DFT results

compound	case	method	remark	result
a free-standing (100) film of 6 cation layers cut from antipolar orthorhombic (Pbca) HfO2	indexed on a 10.0 × 5.2 × 5.0 Å cell, with 1 × (O replaced by 2 F) on each face per 26 Å² cell	r2SCAN+rVV10	not checked against measurements; the bare film is only metastable	reaction energy ΔE_r of the pristine film with HF, releasing H2O, per O replaced by 2 F (negative if favourable) -2.781 eV; shift in bulk-based ionization potential from the bare-slab value (averaged over both surfaces) 1.23 eV
a free-standing (001) film of 6 cation layers cut from tetragonal (P42/nmc) Hf0.5Zr0.5O2	indexed on a 3.6 × 3.6 × 5.2 Å cell, Hf and Zr in alternate planes, with 1 × (O replaced by 2 F) on each face per 26 Å² cell	r2SCAN on r2SCAN+rVV10 geometries	not checked against measurements; the film left that phase as it relaxed, and what it became depends on the search; the bare film is only metastable	reaction energy ΔE_r of the pristine film with HF, releasing H2O, per O replaced by 2 F (negative if favourable) -2.892 eV
a free-standing (001) film of 2 cation layers cut from polar orthorhombic (Pca21) ZrO2	polar axis c, with 2 H2O taken up on each face per 27 Å² cell	r2SCAN+rVV10	this method missed its lab check; includes the effect of the field from its faces' net charge; it may have no barrier to the lower form; rough, as the bare film leaves this phase; only metastable	binding energy per adsorbed H2O relative to the pristine film (negative for favorable binding) -1.376 eV